First-principles data

We ran PBEsol on LiHSe [Cc] (-0.8% uniaxial strain along [001]) and found that its lowest optical phonon frequency at Γ (imaginary shown as negative) is 74.55 cm⁻¹. When NaPtAgGe<sub>2</sub> [#119] is calculated with HSE06, the lowest optical phonon frequency at Γ (imaginary shown as negative) is 20.02 cm⁻¹.